DFT-LDA run on Ir3RhAl12 (Imm2) finished: theoretical energy band gap = 0.00 eV
PET-OMat-S+D3(BJ) (machine-learned potential) run on K₅HBr₄(100) surface (I4/mmm), thickness t = 9.2 Å finished: surface energy per unit area = 0.29 J/m2
HSE06 hybrid DFT run on Ta₃W₃Mo (R3m), vanadium atom occupying a molybdenum lattice site, 1/4 substitution finished: density of states within about 0.4 eV of the Fermi energy = 0.574 states/eV per atom
WC run on rutile SnO₂(101) surface, thickness t = 10.7 Å finished: electron affinity (EA) = 6.44 eV; vs measured: SnO2 (P42/mnm): electron affinity 4.8 eV
WC run on Ca2NiCu (R3m) finished: lowest Γ-point phonon frequency excluding acoustic modes (imaginary reported as negative) = 122.3 1/cm
PET-MAD-S 1.6 (machine-learned potential) run on Cr3Si-type Mo₃Si, tungsten atom occupying a molybdenum lattice site, 1/24 substitution finished: substitutional energy = 0.39 eV
r2SCAN meta-GGA run on Pd5Sn (Cmmm), (010) surface, 11.4 Å film finished: density of states within about 0.2 eV of the Fermi energy = 0.818 states/eV per atom
r2SCAN meta-GGA run on SrPd₄In (F-43m), gold atom occupying a palladium lattice site, 1/16 substitution finished: substitutional energy = -0.18 eV